Calculations on the (11$\bar{2}$0) surface of VNbN$_{2}$ [P3m1] (thickness t = 4.7 Å) with PBE yield a surface energy γ of 1.26 J/m2.
Calculations on the (11$\bar{2}$0) surface of Cd$_{3}$SeTe$_{2}$ [P3m1] (thickness t = 8.9 Å) with PET-OMAD-S (machine-learned potential) yield a surface energy γ of 0.25 J/m2.